r²SCAN+rVV10 gives the reaction HfCl4 → HfCl3* + Cl* on dried amorphous SiO2 surface exposing strained Si sites (free OH density 1.4 nm⁻²) (1.45 nm² supercell) (remark: one patch of a glass that a learned potential made; other bonds change too; the slab has a lower form) a product-state length of the newly formed Cl–Si bond of 2.02 Å.